* monoclinic HfO2, C–Sc complex (C_O–Sc_Hf), charge +2, at a 3-fold site of O, C1 symmetry, local vibrational mode: the 2nd highest of 2, mainly a stretch of O-C: RPBE at r2SCAN's lattice (remark: its lab check passed, but had no case like this; may lie within the host's longitudinal optical band) harmonic vibrational frequency 858 cm⁻¹
* α-cristobalite SiO2(101) with 4.9 single silanols per nm², band of the bend of CH bonded to two C and Hf (the 4th highest in wavenumber of 5 such; 2 modes per cell) at the reacting site before the step O-Hf(C5H5)(NMe2)2* → O-HfH(C5H5)(NMe2)* + MeN=CH2 (earlier: HfCp(NMe2)3 binds at O-H and loses NMe2 as HNMe2), 1.6 nm² cell: PBEsol (remark: such values missed their lab check in r2SCAN+rVV10) harmonic band position averaged over modes with intensities as weights 878 cm⁻¹
* Si, Te–O complex (Te_Si–O_i), charge +1, Cs symmetry, local vibrational mode: the highest of 2, an asymmetric Si-O-Si stretch: HSE06 at r2SCAN's lattice harmonic vibrational frequency (64-site supercell, single k-point) 1141 cm⁻¹
* alpha-Al2O3 (R-3c), C-for-O substitution, charge -1, C2 symmetry, local vibrational mode: the highest of 2: r2SCAN (remark: its lab check passed, but had no case like this) harmonic vibrational frequency 983 cm⁻¹, harmonic frequency with ¹³C substituted for ¹²C at the defect C atom 954 cm⁻¹
* β-Si3N4(0001) with 6.0 NH2/nm² and 6.0 NH/nm², band of the C-C stretch of CH bonded to two C and Hf (mixed with the skeletal bend at Hf bonded to five C and three N; the lower in wavenumber of 2 such; one mode per cell) at the reacting site after the step N-H* + HfCp(NMe2)3 → N-Hf(C5H5)(NMe2)2* + HNMe2, 1.5 nm² cell: rev-vdW-DF2 (remark: such values missed their lab check in r2SCAN+rVV10; the product may have lower forms) harmonic frequency 1127 cm⁻¹
* indium gallium zinc oxide (InGaZnO4) (P2/m), Mg–H complex (Mg_Zn–H_i), Ga and Zn ordered in rows, charge +1, C1 symmetry, local vibrational mode: the 2nd highest of 3, a bend or wag of H across its bond to O: HSE06 at r2SCAN's lattice harmonic vibrational frequency 877 cm⁻¹
* bare Mo(110), band of the scissor of NH2 bonded to two Mo (one mode per cell) at the reacting site after the step NH3 → NH2* + H* (NH3 dissociates at a bond to H), 1.1 nm² cell: rev-vdW-DF2 (remark: such values missed their lab check in r2SCAN+rVV10; the product may have lower forms) harmonic frequency 1495 cm⁻¹
* zinc-blende InP (F-43m), Si on In's site next to a vacancy of In, charge -2, Cs symmetry, local vibrational mode: the 2nd highest of 6 found about its light atoms: PBEsol at r2SCAN's lattice (remark: further local modes may be missing) harmonic vibrational frequency (64-site supercell, single k-point) 386 cm⁻¹
* aluminum nitride (AlN), vacancy–H complex (V_Al–H_i), charge 0, Cs symmetry, local vibrational mode: the highest of 3, mainly a stretch of N-H: PBEsol at r2SCAN's lattice (remark: the ground state's spin is unsure) harmonic vibrational frequency 3222 cm⁻¹
* OH/H-terminated Ge(100)-(2×1) (one of each per dimer, all OH on the same side of the dimer row), band of the Si-O stretch of O bonded to Ge and Si (mixed with the Ge-O stretch of O bonded to Ge and Si; one mode per cell) at the reacting site after the step O-H* + SiMe3(NMe2) → O-SiMe3* + HNMe2, 1.3 nm² cell: r2SCAN+rVV10 (remark: the product may have lower forms) harmonic frequency 902 cm⁻¹, harmonic frequency ω of the deuterated analog (D for H) 901 cm⁻¹
* gaseous MgClBr⁻, doublet, anion of: bromochloromagnesium: ωB97X-D3(BJ) harmonic normal-mode frequency no. 1 of 3 counted from the lowest 93 cm⁻¹, harmonic normal-mode frequency no. 2 of 3 counted from the lowest 282 cm⁻¹, harmonic normal-mode frequency no. 3 of 3 counted from the lowest 393 cm⁻¹
* bare (111)-oriented Cu, band of the C-H stretch of CH bonded to two C and Cu (one mode per cell) at the reacting site after the step aniline → NHPh* + H* (aniline dissociates at a bond to H), 0.9 nm² cell: r2SCAN+rVV10 (remark: such values missed their lab check in r2SCAN+rVV10; the product may have lower forms) harmonic frequency 3098 cm⁻¹, band position with Morse anharmonic correction 2963 cm⁻¹, harmonic frequency ω of the deuterated analog (D for H) 2286 cm⁻¹
* gaseous ZrOCl, name: chlorooxozirconium: ωB97X-D3(BJ) harmonic normal-mode frequency no. 1 of 3 counted from the lowest 176 cm⁻¹, harmonic normal-mode frequency no. 2 of 3 counted from the lowest 397 cm⁻¹, harmonic normal-mode frequency no. 3 of 3 counted from the lowest 1002 cm⁻¹
* HfZrO4 (Pc), C on O's site, polar orthorhombic phase, Hf and Zr in alternate (001) planes, charge -2, at a 4-fold site of O, C1 symmetry, local vibrational mode: the only one: PBEsol at r2SCAN's lattice (remark: its lab check passed, but had no case like this) harmonic vibrational frequency 823 cm⁻¹
* bare (0001)-oriented Ru, band of the symmetric Ru-N stretch of N bonded to two C and two Ru (mixed with the motion of the slab's own bonds; one mode per cell) at the reacting site before the step NMe2* + H* → HNMe2 (earlier: HNMe2 dissociates at a bond to H), 1.0 nm² cell: PBEsol (remark: such values missed their lab check in r2SCAN+rVV10) harmonic frequency 316 cm⁻¹